Relaxed structures from a DFT study of Zn on Hf's site near the interface of amorphous HfO2 on amorphous InGaZn4O7

They can include metastable forms and reference structures, such as a clean host or a free molecule. Learned potentials proposed many of the starting structures, and made any amorphous part.

A periodic cell (Ga11Hf39In11O157Zn45, charge +2), relaxed in r2SCAN:
263
Lattice="11 0 0 0 11 0 0 0 26.5684" pbc="T T T"
O 4.381 8.54 0.071
O 2.909 6.388 0.614
O 10.916 7.08 0.56
In 1.484 2.508 0.773
O 6.723 8.949 0.943
O 9.693 9.479 0.88
Zn 7.306 7.095 1.13
Zn 0.117 10.786 1.052
O 6.148 5.524 1.311
O 1.862 9.947 1.294
Zn 5.853 1.761 1.418
O 1.203 4.441 1.408
Zn 2.844 8.327 1.39
O 5.132 10.946 1.503
In 7.95 10.489 1.591
O 10.84 1.563 1.989
Zn 4.394 5.982 1.961
Zn 3.283 0.03 2.109
Zn 10.14 7.895 2.193
O 7.772 1.425 2.287
O 2.6 1.841 2.42
Zn 5.49 9.131 2.541
O 5.374 3.213 2.573
O 8.875 4.106 2.667
Zn 6.903 4.335 2.693
Ga 9.277 2.34 2.75
O 8.392 7.239 2.792
O 4.177 7.779 2.835
Zn 1.425 5.138 3.159
O 3.405 5.395 3.585
O 0.09 6.485 3.641
O 7.009 9.942 3.594
Zn 0.956 1.82 3.681
In 3.703 3.188 3.72
O 10.238 9.152 3.908
O 3.954 10.56 3.972
In 9.021 5.684 4.118
Zn 5.75 0.229 4.388
O 1.684 3.503 4.407
O 9.934 1.856 4.493
Zn 8.177 8.664 4.452
O 7.066 4.857 4.617
Ga 3.579 7.02 4.588
O 2.16 8.338 4.569
Zn 10.116 10.922 4.705
Ga 0.377 7.928 4.768
O 4.991 2.046 5.035
O 1.25 0.287 5.086
Ga 2.718 10.016 5.156
Zn 6.338 3.344 5.469
O 8.25 7.174 5.677
O 5.029 7.374 5.674
Zn 1.035 4.665 5.895
O 10.035 4.94 5.856
Zn 9.544 3.046 6.083
Zn 6.499 6.129 6.071
O 8.883 10.378 6.105
O 2.369 6.074 6.255
O 5.988 10.84 6.396
Ga 1.157 1.329 6.642
O 0.068 7.911 6.579
O 7.749 2.405 6.737
Zn 5.358 8.964 6.726
Zn 4.655 1.303 6.781
Ga 7.68 0.487 6.933
O 0.441 2.978 6.929
O 5.34 4.494 6.882
O 3.289 9.479 6.869
In 9.454 6.539 7.321
O 2.832 1.12 7.401
Zn 10.181 9.55 7.358
Zn 3.693 5.281 7.476
Zn 1.983 7.649 7.531
O 0.08 0.29 7.733
O 7.626 5.498 7.984
O 6.343 8.332 8.347
In 6.585 3.633 8.407
Ga 2.665 10.446 8.448
O 5.211 2.013 8.534
Zn 0.625 3.852 8.721
O 10.655 5.528 8.744
O 7.711 0.256 8.756
O 9.389 8.383 8.764
O 1.462 9.075 8.826
O 2.588 4.141 8.889
O 3.48 6.889 8.851
Zn 3.297 2.355 9.211
Zn 4.629 8.347 9.428
Ga 0.238 0.905 9.47
Zn 5.799 0.493 9.555
In 6.727 6.439 9.598
O 4.216 10.253 9.569
O 2.051 0.761 9.833
In 7.712 9.321 9.817
O 10.733 2.58 9.911
O 5.322 4.891 10.03
In 10.933 8.912 10.277
O 7.354 3.109 10.433
In 3.26 5.498 10.445
O 10.115 10.862 10.443
Zn 8.281 1.361 10.461
Ga 10.273 5.863 10.481
O 8.419 6.095 10.894
O 6.051 7.978 10.855
O 3.986 2.149 11.096
O 0.527 7.085 11.059
O 6.927 10.986 11.107
Zn 5.541 3.371 11.336
In 3.367 0.03 11.478
O 8.938 8.843 11.552
Zn 8.387 4.25 11.682
O 10.391 4.525 11.778
Zn 10.792 2.604 11.88
O 1.63 9.787 11.856
O 2.244 4.616 12.109
O 3.698 6.884 12.129
Zn 2.028 7.927 12.156
Zn 9.353 10.604 12.281
O 9.101 1.598 12.36
Zn 2.669 2.707 12.468
Zn 8.301 7.317 12.546
O 4.723 9.748 12.523
Ga 5.175 7.941 12.552
Zn 6.357 10.861 12.944
O 5.115 4.102 13.147
Zn 0.493 5.494 13.114
O 1.002 1.744 13.194
O 3.869 1.007 13.524
O 6.542 7.049 13.456
Zn 0.998 10.754 13.487
O 8.152 4.13 13.624
Zn 3.424 5.279 13.598
O 6.581 1.673 13.791
O 1.299 7.197 13.784
Ga 8.326 2.301 13.941
O 9.552 6.601 13.9
O 10.173 10.051 13.992
Zn 6.46 5.128 14.115
O 7.136 9.668 14.336
Zn 10.588 8.149 14.408
Zn 4.068 10.222 14.408
O 2.897 3.26 14.458
Hf 4.862 2.488 14.554
O 10.925 4.188 14.643
O 4.531 8.272 14.748
O 2.139 9.867 14.775
Hf 1.146 2.703 15.167
O 9.412 1.536 15.26
Hf 9.289 5.21 15.378
O 3.104 5.947 15.411
Hf 2.46 7.867 15.421
Hf 8.659 10.432 15.41
Hf 6.494 7.921 15.539
O 7.379 6.031 15.693
O 5.21 4.034 15.92
O 8.738 8.548 16.137
O 8.132 3.726 16.233
O 0.532 8.054 16.156
O 4.195 0.099 16.306
O 7.261 0.663 16.336
O 4.607 1.522 16.437
Zn 2.173 10.568 16.705
O 1.395 1.322 16.751
O 1.685 3.849 16.768
O 5.375 6.61 16.993
Hf 3.47 4.833 17.097
O 6.016 9.138 17.063
O 9.85 5.935 17.201
O 2.936 8.815 17.194
Hf 8.563 2.019 17.286
O 9.667 10.636 17.3
Hf 6.642 4.787 17.417
Hf 10.214 7.945 17.618
Hf 5.832 0.177 17.713
O 10.148 3.311 18.034
O 10.14 0.812 18.059
Hf 4.535 7.999 18.174
Hf 0.959 2.59 18.372
O 3.031 6.331 18.378
O 7.281 3.019 18.458
O 4.953 4.324 18.471
O 7.697 5.878 18.834
O 0.151 9.374 18.769
O 7.591 0.469 18.878
O 8.643 8.568 18.898
O 4.776 9.914 18.989
O 2.521 3.78 19.055
O 5.091 1.496 19.227
Hf 9.606 5.087 19.23
O 0.29 6.833 19.298
Hf 9.352 10.472 19.584
O 5.599 7.408 19.836
Hf 4.269 3.221 20.065
Hf 1.888 5.649 20.058
O 0.791 1.772 20.226
O 0.266 4.342 20.222
Hf 7.653 7.542 20.267
Hf 7.325 2.047 20.443
Hf 1.081 8.783 20.399
O 8.785 3.691 20.481
O 2.43 10.324 20.482
Hf 4.41 10.972 20.607
O 9.152 1.212 20.717
O 2.702 7.519 20.792
O 9.108 6.347 20.954
O 5.952 3.503 21.079
O 10.907 10.33 21.08
O 3.412 1.661 21.233
O 3.468 4.865 21.248
O 8.398 9.508 21.259
O 6.273 0.456 21.354
Hf 10.337 2.777 21.422
Hf 4.69 7.371 21.694
Hf 1.625 0.689 21.835
O 4.728 9.44 21.915
O 6.745 7.956 22.148
O 10.997 7.988 22.075
O 1.251 5.809 22.287
O 5.738 5.876 22.605
O 7.624 2.414 22.669
O 1.461 3.007 22.665
Hf 6.638 9.985 22.677
Hf 10.016 6.09 22.754
Hf 9.942 9.824 22.84
O 10.809 1.094 22.861
Hf 6.43 4.034 23.029
O 10.195 4.038 23.023
O 1.664 9.682 23.008
Hf 2.695 4.444 23.101
O 3.634 7.343 23.404
Hf 1.616 7.631 23.402
O 4.495 3.433 23.569
O 8.163 5.416 23.557
O 8.297 10.761 23.594
O 8.967 8.006 23.667
O 2.33 0.943 23.807
Hf 7.053 7.063 24.123
O 5.697 0.573 24.194
Hf 0.453 2.337 24.465
O 6.141 8.898 24.494
Hf 7.688 1.433 24.605
O 0.005 6.717 24.551
O 2.4 5.646 24.738
Hf 4.045 1.821 24.828
Zn 9.086 4.033 24.835
O 10.742 9.683 24.757
O 9.506 2.036 25.031
O 7.11 3.471 25.003
Hf 1.838 10.35 25.04
O 5.591 6.034 25.233
O 2.102 8.328 25.27
O 2.328 2.964 25.395
Hf 3.882 7.055 25.466
O 10.94 4.077 25.613
Hf 9.853 8.098 25.687
O 3.656 10.982 25.757
O 8.145 7.091 25.92
O 0.808 0.881 26.032
Hf 5.543 10.132 26.07
O 7.243 0.357 26.305
Zn 5.876 4.336 26.307
Hf 1.041 5.617 26.33
O 4.98 2.582 26.395

A periodic cell (Ga11Hf39In11O157Zn45, charge +2), relaxed in r2SCAN:
263
Lattice="11 0 0 0 11 0 0 0 26.5684" pbc="T T T"
O 4.36 8.597 0.113
O 0.003 7.135 0.5
O 2.941 6.485 0.609
O 9.711 9.472 0.778
In 1.375 2.529 0.867
O 6.764 8.904 0.89
Zn 7.36 7.046 1.07
O 1.894 9.998 1.118
Zn 0.035 10.813 1.153
O 6.158 5.519 1.287
Zn 5.888 1.763 1.375
Zn 2.884 8.346 1.448
O 1.274 4.496 1.455
O 5.201 10.928 1.54
In 7.958 10.459 1.568
Zn 4.401 5.988 1.942
Zn 3.348 0.081 2.111
O 10.808 1.551 2.083
Zn 10.147 7.851 2.134
O 7.774 1.398 2.271
O 2.558 1.82 2.468
O 5.322 3.216 2.488
Zn 5.548 9.074 2.504
O 8.843 4.093 2.689
Zn 6.857 4.331 2.698
Ga 9.231 2.332 2.825
O 8.412 7.226 2.757
O 4.197 7.786 2.86
Zn 1.44 5.172 3.217
O 3.427 5.404 3.589
O 0.075 6.5 3.633
O 7.023 9.918 3.573
In 3.702 3.19 3.715
Zn 0.947 1.831 3.767
O 10.243 9.179 3.863
O 3.915 10.582 3.982
In 8.999 5.684 4.125
Zn 5.738 0.202 4.36
O 1.688 3.523 4.434
O 2.149 8.349 4.543
Zn 8.195 8.674 4.464
O 9.907 1.862 4.552
O 7.032 4.862 4.613
Ga 3.575 7.021 4.61
Zn 10.106 10.921 4.742
Ga 0.359 7.948 4.755
O 5.002 2.054 5.012
O 1.218 0.283 5.132
Ga 2.698 10.019 5.178
Zn 6.336 3.351 5.51
O 8.248 7.172 5.67
O 5.023 7.379 5.691
Zn 1.027 4.674 5.93
O 10.027 4.952 5.867
Zn 9.531 3.064 6.139
Zn 6.49 6.129 6.096
O 8.861 10.355 6.112
O 2.365 6.092 6.254
O 5.974 10.839 6.368
O 0.054 7.929 6.568
Ga 1.133 1.336 6.693
Zn 5.357 8.972 6.731
Zn 4.642 1.309 6.76
O 7.738 2.407 6.753
Ga 7.662 0.483 6.942
O 5.334 4.502 6.904
O 3.261 9.469 6.887
O 0.434 2.997 6.961
In 9.444 6.551 7.339
O 2.822 1.114 7.41
Zn 10.18 9.56 7.389
Zn 3.684 5.294 7.489
Zn 1.962 7.663 7.549
O 0.018 0.324 7.764
O 7.616 5.505 7.993
O 6.336 8.325 8.344
In 6.572 3.637 8.449
O 5.202 2.016 8.506
Ga 2.64 10.445 8.476
O 7.678 0.258 8.758
Zn 0.605 3.87 8.767
O 10.619 5.537 8.785
O 9.374 8.388 8.777
O 1.406 9.092 8.835
O 2.574 4.153 8.892
O 3.455 6.889 8.86
Zn 3.282 2.359 9.212
Zn 4.618 8.346 9.401
Ga 0.199 0.914 9.514
Zn 5.761 0.524 9.579
In 6.732 6.446 9.623
O 4.188 10.242 9.594
O 2.015 0.75 9.838
In 7.704 9.349 9.824
O 10.733 2.598 9.961
O 5.325 4.898 10.058
In 10.895 8.935 10.326
Zn 8.274 1.341 10.546
O 7.359 3.102 10.472
In 3.253 5.487 10.458
Ga 10.243 5.879 10.53
O 10.053 10.893 10.487
O 6.048 8.02 10.846
O 8.386 6.101 10.948
O 3.986 2.141 11.051
O 0.518 7.097 11.074
O 6.883 10.986 11.104
Zn 5.535 3.33 11.369
In 3.327 0.032 11.5
O 8.93 8.85 11.563
Zn 8.376 4.253 11.748
O 10.385 4.545 11.83
Zn 10.772 2.618 11.927
O 1.568 9.829 11.928
O 2.267 4.58 12.149
O 3.669 6.934 12.118
Zn 1.983 7.962 12.19
Zn 9.344 10.57 12.399
O 9.104 1.577 12.458
Ga 5.157 8.002 12.495
Zn 2.715 2.704 12.571
Zn 8.234 7.378 12.611
O 4.674 9.787 12.643
Zn 6.367 10.852 12.955
O 5.047 4.022 13.161
Zn 0.464 5.546 13.177
O 0.984 1.796 13.257
O 3.713 1.085 13.42
Zn 3.492 5.29 13.522
O 6.413 7.029 13.476
Zn 0.974 10.758 13.625
O 8.148 4.123 13.694
O 6.576 1.681 13.752
O 1.267 7.254 13.825
O 9.493 6.62 13.904
Ga 8.344 2.283 14.049
Zn 6.413 5.045 14.097
O 7.275 9.55 14.131
O 10.13 10.097 14.137
Zn 10.53 8.154 14.543
Zn 3.989 10.396 14.602
Hf 4.819 2.306 14.654
O 2.892 3.205 14.838
O 10.982 4.386 14.751
O 4.497 8.409 14.913
O 2.121 9.883 14.918
Hf 0.905 2.628 15.21
O 9.709 1.965 15.349
O 3.184 5.95 15.314
Hf 9.256 5.257 15.412
Hf 2.468 7.891 15.437
Hf 6.329 7.879 15.53
Hf 8.511 10.196 15.558
O 7.249 6.019 15.69
O 5.242 3.927 15.891
O 4.722 0.746 16.003
O 9.017 8.353 16.105
O 7.449 0.91 16.183
O 8.103 3.819 16.336
O 0.613 7.918 16.259
O 1.274 1.172 16.606
O 6.739 9.473 16.696
Hf 3.33 4.576 16.765
O 1.552 3.649 16.951
O 5.347 6.806 17.105
Zn 1.661 10.293 17.105
O 9.787 10.697 17.244
Hf 8.676 2.103 17.306
O 9.826 5.8 17.328
O 2.895 8.727 17.28
Hf 6.53 4.858 17.395
Hf 5.961 0.145 17.503
Hf 10.288 7.757 17.703
O 10.2 0.827 18.077
O 2.844 6.02 18.176
O 4.782 4.213 18.324
Hf 1.042 2.224 18.41
O 10.222 3.176 18.397
Hf 4.121 7.694 18.445
O 7.537 3.295 18.62
O 7.665 0.62 18.719
O 0.242 9.407 18.677
O 4.94 9.79 18.704
O 2.379 0.331 18.792
O 7.554 5.951 18.785
O 8.712 8.576 18.83
O 5.21 1.526 19.103
O 2.3 3.598 19.339
Hf 9.165 4.785 19.294
O 0.443 6.953 19.384
Hf 9.376 10.448 19.508
O 5.613 7.366 19.853
Hf 4.212 3.191 20.01
Hf 1.835 5.529 20.002
O 2.352 10.482 20.002
Hf 7.63 7.631 20.227
O 2.931 7.566 20.297
Hf 4.469 10.938 20.307
O 0.768 1.804 20.433
Hf 7.249 2.01 20.429
Hf 1.066 8.683 20.364
O 10.934 4.612 20.607
O 9.082 1.165 20.712
O 8.994 6.333 20.824
O 8.572 3.675 20.885
O 10.865 10.304 20.999
O 5.879 3.468 21.051
O 3.573 4.99 21.102
O 8.372 9.499 21.149
O 6.237 0.385 21.221
O 3.458 1.514 21.188
Hf 10.263 2.642 21.473
Hf 4.715 7.388 21.674
O 4.662 9.47 21.744
Hf 1.68 0.57 21.86
O 10.832 7.935 22.017
O 6.712 8.021 22.146
O 1.406 5.971 22.211
O 1.905 9.474 22.233
Hf 10.232 5.814 22.368
O 5.762 5.893 22.628
O 7.479 2.266 22.688
Hf 9.798 9.824 22.739
Hf 6.474 10.059 22.732
O 10.922 1.136 22.846
Hf 6.596 4.065 22.926
O 1.878 3.157 22.993
O 10.389 3.859 23.136
Hf 3.007 4.707 23.085
O 3.49 7.179 23.278
O 8.325 5.485 23.371
Hf 1.474 7.811 23.376
O 8.235 10.837 23.507
O 4.665 3.518 23.615
O 8.806 8.304 23.794
O 2.285 0.695 23.879
Hf 7.124 7.055 24.07
O 5.659 0.457 24.155
O 10.98 6.669 24.442
O 0.066 9.5 24.424
Hf 0.561 2.376 24.467
O 5.941 8.796 24.473
Hf 7.7 1.489 24.625
Hf 4.043 1.889 24.784
Zn 9.21 4.106 24.844
O 7.275 3.608 24.925
O 2.532 5.563 24.875
O 9.533 2.025 24.954
O 2.253 8.438 25.143
O 5.631 6.099 25.235
Hf 3.928 7.131 25.41
Hf 1.933 10.413 25.476
O 2.404 2.759 25.616
Hf 9.89 8.075 25.568
O 0.023 4.021 25.72
O 3.746 0.124 25.901
O 8.249 6.97 25.877
O 0.679 0.881 26.119
Hf 5.569 10.124 26.058
O 5.233 2.536 26.232
Zn 5.957 4.38 26.222
O 7.276 0.312 26.27
Hf 1.108 5.622 26.353

A periodic cell (Ga11Hf39In11O157Zn45, charge +1, net moment 1 μB), relaxed in r2SCAN:
263
Lattice="11 0 0 0 11 0 0 0 26.5684" pbc="T T T"
O 4.36 8.567 0.114
O 10.924 7.075 0.53
O 2.914 6.436 0.647
In 1.473 2.472 0.809
O 6.74 8.935 0.917
O 9.705 9.46 0.857
Zn 0.145 10.751 1.043
Zn 7.319 7.079 1.113
O 6.158 5.515 1.308
Zn 5.879 1.76 1.42
O 1.259 4.43 1.446
Zn 2.843 8.332 1.443
O 1.844 9.928 1.49
O 5.147 10.946 1.501
In 7.973 10.478 1.561
O 10.853 1.543 2
Zn 4.41 5.992 1.96
Zn 3.309 0.028 2.149
Zn 10.16 7.896 2.167
O 7.793 1.415 2.27
O 2.617 1.835 2.453
Zn 5.52 9.124 2.519
O 5.392 3.209 2.572
Ga 9.292 2.331 2.75
O 8.891 4.097 2.666
Zn 6.916 4.335 2.691
O 8.415 7.229 2.775
O 4.221 7.776 2.865
Zn 1.458 5.142 3.191
O 3.437 5.396 3.601
O 0.114 6.491 3.632
O 7.042 9.938 3.572
Zn 0.976 1.817 3.698
In 3.727 3.187 3.729
O 10.251 9.152 3.901
O 3.995 10.559 3.999
In 9.043 5.683 4.111
Zn 5.793 0.223 4.383
O 1.71 3.502 4.429
Zn 8.204 8.659 4.433
O 9.955 1.856 4.495
O 7.088 4.859 4.616
Ga 3.615 7.023 4.599
O 2.188 8.335 4.584
Zn 10.137 10.919 4.706
Ga 0.398 7.936 4.758
O 5.028 2.045 5.031
O 1.272 0.282 5.096
Ga 2.744 10.016 5.163
Zn 6.366 3.346 5.477
O 8.273 7.177 5.667
O 5.051 7.368 5.704
Zn 1.058 4.672 5.909
O 10.057 4.946 5.85
Zn 9.571 3.052 6.086
Zn 6.528 6.128 6.081
O 8.91 10.384 6.11
O 2.39 6.08 6.266
O 6.025 10.835 6.385
Ga 1.181 1.338 6.645
O 0.084 7.915 6.569
O 7.78 2.412 6.734
Zn 5.386 8.969 6.737
Zn 4.686 1.29 6.769
Ga 7.707 0.494 6.938
O 0.465 2.987 6.932
O 5.363 4.498 6.882
O 3.325 9.49 6.875
In 9.472 6.552 7.319
O 2.859 1.13 7.397
Zn 10.216 9.559 7.362
Zn 3.724 5.297 7.481
Zn 2.006 7.658 7.531
O 0.087 0.314 7.729
O 7.639 5.518 7.98
In 6.605 3.646 8.417
O 6.369 8.34 8.357
O 5.253 2.014 8.501
Ga 2.692 10.457 8.452
Zn 0.655 3.868 8.723
O 10.657 5.524 8.739
O 7.724 0.268 8.758
O 9.414 8.394 8.764
O 1.466 9.097 8.793
O 2.615 4.157 8.885
O 3.506 6.9 8.857
Zn 3.333 2.368 9.191
Zn 4.656 8.355 9.445
Ga 0.259 0.921 9.467
Zn 5.803 0.534 9.597
In 6.748 6.458 9.607
O 4.236 10.257 9.576
O 2.069 0.769 9.827
In 7.737 9.341 9.817
O 10.755 2.598 9.904
O 5.357 4.899 10.035
In 10.966 8.939 10.282
O 7.391 3.116 10.428
O 10.115 10.888 10.427
Zn 8.316 1.362 10.451
In 3.295 5.502 10.452
Ga 10.299 5.881 10.479
O 8.444 6.103 10.892
O 6.074 7.998 10.874
O 4.06 2.144 11.024
O 0.574 7.091 11.008
O 6.954 10.992 11.112
Zn 5.578 3.366 11.362
In 3.378 0.014 11.485
O 8.972 8.862 11.549
Zn 8.423 4.257 11.676
O 10.428 4.547 11.783
O 1.599 9.787 11.807
Zn 10.823 2.621 11.865
O 2.298 4.58 12.112
O 3.713 6.902 12.121
Zn 2.041 7.94 12.143
Zn 9.394 10.621 12.288
O 9.124 1.611 12.351
Zn 2.777 2.674 12.481
Zn 8.29 7.347 12.525
Ga 5.17 7.976 12.582
O 4.745 9.782 12.573
Zn 6.388 10.841 12.951
Zn 0.588 5.454 13.107
O 1.011 1.766 13.17
O 5.141 4.05 13.165
O 3.798 1.045 13.393
O 6.549 7.048 13.441
Zn 1.042 10.782 13.498
O 8.188 4.127 13.619
Zn 3.506 5.213 13.591
O 1.288 7.181 13.743
O 6.585 1.655 13.79
Ga 8.323 2.291 13.92
O 9.505 6.654 13.907
O 10.204 10.075 14.002
Zn 6.474 5.105 14.063
O 7.197 9.658 14.349
Zn 10.615 8.16 14.351
O 2.945 3.223 14.506
O 2.231 9.828 14.637
Zn 4.101 10.36 14.569
Hf 4.845 2.31 14.676
O 10.964 4.248 14.68
O 4.595 8.302 14.735
Hf 1.147 2.685 15.121
O 9.412 1.568 15.255
Hf 9.297 5.251 15.348
O 3.123 5.966 15.345
Hf 2.494 7.949 15.335
Hf 8.705 10.426 15.443
Hf 6.509 7.921 15.511
O 7.332 6.004 15.676
O 4.677 0.756 16.013
O 5.189 3.901 15.958
O 0.56 8.09 16.096
O 8.174 3.769 16.247
O 8.759 8.547 16.182
O 7.351 0.656 16.39
O 1.115 1.204 16.484
O 1.819 3.675 16.844
Hf 3.452 4.884 17.019
O 5.325 6.568 16.984
O 5.979 9.132 17.034
O 2.974 8.82 17.115
O 9.875 5.929 17.181
Hf 8.613 2.085 17.261
Zn 1.721 10.353 17.308
Hf 6.595 4.765 17.389
O 9.708 10.59 17.37
Hf 5.781 0.13 17.635
Hf 10.289 7.902 17.6
O 10.12 0.805 18.125
O 10.182 3.3 18.178
Hf 4.471 7.949 18.164
O 2.39 0.835 18.406
Hf 1.039 2.393 18.362
O 7.227 2.979 18.389
O 4.853 4.298 18.445
O 2.977 6.311 18.37
O 0.49 9.33 18.573
O 7.657 5.86 18.779
O 7.483 0.379 18.886
O 8.801 8.511 18.947
O 4.709 9.901 18.936
O 5.122 1.518 19.206
Hf 9.51 5.054 19.239
O 2.272 3.801 19.298
O 0.25 6.823 19.298
Hf 9.202 10.479 19.578
O 5.57 7.399 19.823
Hf 4.171 3.241 20.041
Hf 1.802 5.652 20.14
Hf 7.611 7.588 20.277
O 0.611 1.924 20.369
Hf 7.167 2.007 20.361
Hf 1.045 8.787 20.392
O 8.605 3.664 20.452
O 2.366 10.34 20.527
Hf 4.346 10.975 20.543
O 8.981 1.155 20.723
O 10.94 4.635 20.701
O 2.659 7.554 20.75
O 8.951 6.338 20.96
O 10.781 10.294 20.995
O 5.853 3.444 21.097
O 3.345 1.676 21.169
O 3.549 4.999 21.219
O 8.246 9.498 21.214
O 6.157 0.48 21.394
Hf 10.069 2.71 21.488
Hf 4.652 7.318 21.678
Hf 1.57 0.758 21.799
O 4.674 9.418 21.854
O 10.917 7.92 22.036
O 6.675 7.937 22.153
O 1.353 5.847 22.332
Hf 10.152 5.864 22.532
O 7.733 2.447 22.638
O 5.734 5.847 22.643
Hf 6.551 9.985 22.692
O 1.651 3.128 22.834
Hf 9.89 9.799 22.84
O 10.806 1.13 22.876
O 1.53 9.687 22.94
Hf 6.494 4.023 22.992
Hf 2.872 4.56 23.138
O 10.252 3.885 23.166
O 3.564 7.27 23.377
Hf 1.535 7.659 23.407
O 8.243 5.428 23.484
O 8.264 10.82 23.509
O 4.573 3.426 23.612
O 2.36 0.927 23.746
O 8.837 8.19 23.735
Hf 7.071 7.041 24.096
O 5.69 0.546 24.206
Hf 0.475 2.42 24.46
O 10.943 6.69 24.459
O 6.047 8.856 24.492
Hf 7.721 1.436 24.611
O 10.73 9.669 24.732
Hf 4.042 1.821 24.842
O 2.429 5.618 24.833
Zn 9.09 4.077 24.9
O 7.14 3.502 24.976
Hf 1.806 10.389 24.965
O 9.512 2.033 25.07
O 2.106 8.374 25.237
O 5.571 6.064 25.25
O 2.347 2.89 25.5
Hf 3.875 7.104 25.468
Hf 9.829 8.068 25.635
O 10.94 4.069 25.7
O 3.625 10.977 25.754
O 8.156 7.004 25.905
O 0.8 0.846 26.023
Hf 5.528 10.133 26.062
O 7.262 0.33 26.282
Zn 5.876 4.351 26.276
O 5.047 2.564 26.379
Hf 1.059 5.6 26.383
